Compound; System; Method; Remark; Result
SiO2 on 3C-SiC(001); "Si atom (bonded to 4 O at 1.61 to 1.64 Å; 4.6 Å into the amorphous SiO2 from the interface) in a stack"; HSE06 ΔSCF; "atoms' shifts narrowly missed their lab check; one small model of the interface; the frozen core made Si's shifts 12% too large in test molecules; includes this model's interface dipole"; core-level Si 2p binding-energy shift (relative to the mean line inside the 3C-SiC) 2.47 eV
SiO2/Si(001); "Si atom (bonded to 1 O at 1.67 Å and 3 Si at 2.36 to 2.57 Å; 1.4 Å from the defect's centre; 0.6 Å into the Si from the interface) at an O vacancy (charge 0; 0.5 Å into the amorphous SiO2 from the interface) in a stack"; HSE06 ΔSCF; "atoms' shifts narrowly missed their lab check; one small model of the interface; the frozen core made Si's shifts 12% too large in test molecules"; BE(Si 2p) − mean BE(Si 2p inside defect-free Si) 1.33 eV
alpha-quartz SiO2; Hf–O complex (Hf_Si–O_i), charge -2, atom: Si with 5 O at 1.68 to 1.75 Å, 1.4 Å from the defect; PBEsol ΔSCF on r²SCAN geometries; "such values missed their lab check; the frozen core may make Si's shifts 10 to 20% too large"; Si 2p core-level shift (CLS) referenced to the ideal bulk crystal -2.47 eV
Al-doped HfO2/SiO2 on Si(001); "Si atom (bonded to 3 Si at 2.35 to 2.37 Å; 0.0 Å from the defect's centre; 0.4 Å into the Si from the Si/SiO2 interface at the channel's lower face) at a Si dangling bond (backed by three Si) (charge -1; 0.4 Å into the Si from the Si/SiO2 interface at the channel's lower face) in a stack"; HSE06 ΔSCF; "atoms' shifts narrowly missed their lab check; one small model of the interface; the frozen core made Si's shifts 12% too large in test molecules"; ΔE_B(Si 2p) relative to the same atom in the defect-free system -1.47 eV